Crystal & Symmetry & System & Theory & Result \\
\hline
beta-SnCsBr$_{3}$ & - & +1.5% (001) biaxial strain & HSE06 & calculated E$_{g}$ (direct) 1.237 eV; strain energy E$_{s}$ 2.308 meV/atom; average of the two in-plane principal stresses (tension taken as positive) 0.548 GPa \\
C$_{22}$H$_{10}$Cl$_{4}$N$_{2}$ & P$\bar{1}$ & under 4 GPa pressure & DD-RSH-CAM & calculated E$_{g}$ (direct) 2.705 eV \\
ordered PbSe$_{0.5}$Te$_{0.5}$ & - & nanosheet & HSE06 & calculated E$_{g}$ (direct) 1.401 eV \\
CuAgSO$_{4}$ & I$\bar{4}$ & - & HSE06 & calculated E$_{g}$ (direct) 2.618 eV; median energy of optical excitations 11.61 eV \\